DFT results

Calculations on PbSi5C5Sn (P3m1) (at 4 GPa) with DFT-LDA yield a V/N of 13 Å³/atom. With PET-OMat-S (machine-learned potential), we obtain for Sc2Se3 (Pnma) (+2% equibiaxial strain in (100)) a V/N of 22 Å³/atom.